Computed values

## AlBP2 in P-4m2, at 20 GPa
r2SCAN meta-GGA results
hole effective mass (harmonic mean over directions): 0.313 m_e

## CaCN₂ in R3̄m, -0.8% (0001) biaxial strain
DFT (PBEsol) results
hole effective mass (harmonic mean over directions): 0.812 m_e
Hill shear modulus: 19.34 GPa
VRH-averaged elastic modulus E: 53.61 GPa
elastic modulus C11: 106.2 GPa
elastic modulus C12: 41.49 GPa

## fluorite-type PbF₂
GLLB-SC results
remark: doubtful
hole effective mass (harmonic mean over directions): 6.088 m_e

## ordered Cd₀.₇₅Hg₀.₂₅Te in P4̄3m
DFT (PBEsol) results
remark: doubtful: the gap is so narrow that the bands may be inverted
hole effective mass (harmonic mean over directions): 0.063 m_e

## CdCaC₂O₆ in R3̄, in the CaMgC₂O₆ lattice
DFT (PBE) results
hole effective mass (harmonic mean over directions): 1.807 m_e

## TiSiC₂ in P3m1, -1% uniaxial strain parallel to [0001]
GLLB-SC results
hole effective mass (harmonic mean over directions): 0.520 m_e

## SrGaSiH in P3m1, +1.2% biaxial strain in the (0001) plane
DFT (PBEsol) results
remark: doubtful: the gap is so narrow that the bands may be inverted
hole effective mass (harmonic mean over directions): 0.555 m_e

## ordered Ge₀.₅Si₀.₅C in P6̄m2, -1% uniaxial strain parallel to [11̄00]
DFT-LDA results
remark: doubtful
hole effective mass (harmonic mean over directions): 0.480 m_e

## Cu2O in Pn-3m, -0.5% biaxial strain in the (001) plane
WC results
hole effective mass (harmonic mean over directions): 0.375 m_e
energy relative to the unstrained structure: 0.128 meV/atom
half-trace of the in-plane stress tensor (compression negative): -0.207 GPa
measured: unstrained Cu2O (Pn-3m): hole mass 0.58 m_e (cyclotron resonance)

## ordered Mg₀.₅Zn₀.₅Se in R3̄m, applied [112̄0]–[0001] shear of +1.12%
GLLB-SC results
remark: doubtful
hole effective mass (harmonic mean over directions): 0.587 m_e

## β-cristobalite SiO₂ in I4̄2d
r2SCAN meta-GGA results
hole effective mass (harmonic mean over directions): 3.165 m_e

## B1 CsBr
DFT-LDA results
remark: doubtful
hole effective mass (harmonic mean over directions): 1.368 m_e

## K₃P in Fm3̄m
PBEsol+D3(BJ) results
remark: doubtful
hole effective mass (harmonic mean over directions): 1.096 m_e

## InBr in Cmcm
DFT (PBE) results
hole effective mass (harmonic mean over directions): 0.330 m_e

## AlBAs₂ in R3m, -0.75% (0001) biaxial strain
DFT (PBEsol) results
remark: doubtful: the gap is so narrow that the bands may be inverted
hole effective mass (harmonic mean over directions): 0.229 m_e

## hexagonal Li₃Sb
DFT (PBEsol) results
hole effective mass (harmonic mean over directions): 0.439 m_e
Hill shear modulus: 25.06 GPa
VRH-averaged elastic modulus E: 58.74 GPa
elastic modulus C11: 76.97 GPa
elastic modulus C12: 16.13 GPa

## AlGaScN₃ in I4mm, applied [110]–[001] shear of +1.5%
DFT-LDA results
hole effective mass (harmonic mean over directions): 0.315 m_e

## antifluorite Li₂Se
DFT (PBEsol) results
hole effective mass (harmonic mean over directions): 0.558 m_e
Hill shear modulus: 26.89 GPa
VRH-averaged elastic modulus E: 64.29 GPa
elastic modulus C11: 68.30 GPa
elastic modulus C12: 18.61 GPa

## K₄Cl₃F in Pm3̄m
LAK results
remark: doubtful
hole effective mass (harmonic mean over directions): 4.485 m_e

## NaInO2 in R-3m, -0.75% uniaxial strain along [0001]
GLLB-SC results
remark: doubtful
hole effective mass (harmonic mean over directions): 1.831 m_e

## GaBNAs in P-6m2
r2SCAN+rVV10 results
remark: doubtful: the gap is so narrow that the bands may be inverted
hole effective mass (harmonic mean over directions): 0.189 m_e

## fluorite CdF2 in Fm-3m, on the lattice of CaF2
DFT (PBEsol) results
hole effective mass (harmonic mean over directions): 2.744 m_e

## NaCl-type LiI, -1.5% (001) biaxial strain
DFT-LDA results
hole effective mass (harmonic mean over directions): 0.603 m_e
energy relative to the unstrained structure: 2.105 meV/atom
half-trace of the in-plane stress tensor (compression negative): -0.918 GPa

## rock-salt BaTe in Fm-3m, -1% biaxial strain in the (110) plane
DFT-LDA results
hole effective mass (harmonic mean over directions): 0.349 m_e
energy relative to the unstrained structure: 1.734 meV/atom
half-trace of the in-plane stress tensor (compression negative): -0.669 GPa